1. bare Co(0001) slab, surface Co atom (bonded to 9 Co, and to O of the adsorbate; 0.2 Å above the adsorbate-free surface's top heavy atom) beside intact adsorbed MeSO3H, areal coverage of 1.19 per square nanometer: r²SCAN ΔSCF on r²SCAN+rVV10 geometries (remark: its lab check passed, but had no case like this; its calibration, in a metal, may not carry over; at best metastable, as a reacted form is lower; about the mean of a spin-split line) Co 2p3/2 core-level binding energy relative to E_F (calibrated against one experimental peak) 778.28 eV